First-principles data

Within harmonic transition-state theory on r²SCAN+rVV10//rev-vdW-DF2, the elementary step C6H6* + O* → cyclo-CCHCHCHCHCH* + OH* over Rh(100) (remark: the same calculation in rev-vdW-DF2 missed its lab check on barriers) is found to have a log₁₀(k1/s⁻¹), forward step, per site with θ = 1 for each adsorbed reactant, T = 200 °C of -1.3, a log₁₀(k1/s⁻¹), forward step, per site with θ = 1 for each adsorbed reactant, T = 300 °C of 1.0, a log₁₀(k1/s⁻¹), forward step, per site with θ = 1 for each adsorbed reactant, T = 400 °C of 2.6 and a log₁₀(k_−1/s⁻¹), reverse step, per site with θ = 1 for each reacting adsorbate, T = 300 °C of 9.0.
the reaction Ir(CH2CHCHCH2)(Cp)* → Ir(CH2CHCCH2)(Cp)* + H* on Ir(211) precovered with 7.7 CO per nm² (1.82 nm² cell) was studied in harmonic transition-state theory on RPBE//rev-vdW-DF2 (remark: may be too fast, as any rise to the separated fragments isn't counted; the reactant is unbound in this method, so this means little), where its base-10 logarithm of the forward reaction rate constant in s⁻¹ at 200 °C equals 5.9, its base-10 logarithm of the forward reaction rate constant in s⁻¹ at 300 °C equals 7.3 and its base-10 logarithm of the forward reaction rate constant in s⁻¹ at 400 °C equals 8.2.
Within harmonic transition-state theory on RPBE//rev-vdW-DF2, the reaction Ru(Me-amd)2(CO)2* → Ru(Me-amd)(CO)2* + Me-amd* on Ru(0001) precovered with 10.1 H per nm² (1.59 nm² cell, Me-amd: N,N'-dimethylacetamidinate) (remark: the search may have missed a lower arrangement of the layer; may be too fast, as any rise to the separated fragments isn't counted; the reactant is unbound in this method, so this means little) is found to have a base-10 logarithm of the forward reaction rate constant in s⁻¹ at 200 °C of 13.0, a base-10 logarithm of the forward reaction rate constant in s⁻¹ at 300 °C of 13.1 and a base-10 logarithm of the forward reaction rate constant in s⁻¹ at 400 °C of 13.1.